1. B3 beryllium telluride, +1.5% biaxial strain in the (111) plane: PBEsol on HSE06 bands with spin–orbit coupling μ$_n$ (directional avg., T = 300 K) 310.6 cm²/Vs, mean μ$_e$ in the strained plane at 300 K 331.5 cm²/Vs, μ$_e$ at 300 K (⊥ strained plane) 268.9 cm²/Vs, hole mobility μ$_h$ at 300 K (averaged over directions) 581.3 cm²/Vs, average hole mobility in the strained plane at 300 K 389.8 cm²/Vs, μ$_h$,⊥ (⊥ to strained plane, T = 300 K) 964.3 cm²/Vs; vs measured: unstrained BeTe (zincblende, F-43m): hole mobility 20 cm²/(V s) (298 K)